Simulation summary

freestanding (011)-oriented Hf<sub>0.5</sub>Zr<sub>0.5</sub>O<sub>2</sub> thin film 12 cation layers thick, cut from the ferroelectric orthorhombic Pca2_1 phase, P ∥ c, alternating Hf/Zr planes, unpassivated / LDA on r2SCAN+rVV10 geometries (remark: not checked against measurements) / parent-crystal ΔE vs. bulk monoclinic (P21/c): 43.3 meV per cation